First-principles data

formula; space group; system; functional; result
Mo5Nb4; I4/mmm; -; r²SCAN; "unit-cell parameter a 9.656 Å; c-axis lattice parameter 3.199 Å"
MoSe6Te2W3; Pmm2; substitutional antimony on the tellurium site (SbTe), substitution level 1/4; r2SCAN+D3(BJ); "unit-cell parameter a 3.355 Å; b 13.54 Å; c-axis lattice parameter 5.760 Å; average distance from the dopant site to its 3 nearest neighbors 2.753 Å; change in average atomic volume -0.042 %"
orthorhombic As2Si; -; substitutional gallium on the silicon site (GaSi) (site 1 of 2), substitution level 1/16; r2SCAN+D3(BJ); "unit-cell parameter a 9.972 Å; b 14.91 Å; c-axis lattice parameter 3.672 Å; average distance from the dopant site to its 4 nearest neighbors 2.437 Å; change in average atomic volume -1.286 %"
CuAl2-type BCr2; -; substitutional fluorine on the boron site (FB), substitution level 1/8; r²SCAN; "unit-cell parameter a 5.128 Å; c-axis lattice parameter 4.297 Å; average distance from the dopant site to its 10 nearest neighbors 2.280 Å; change in average atomic volume 1.971 %"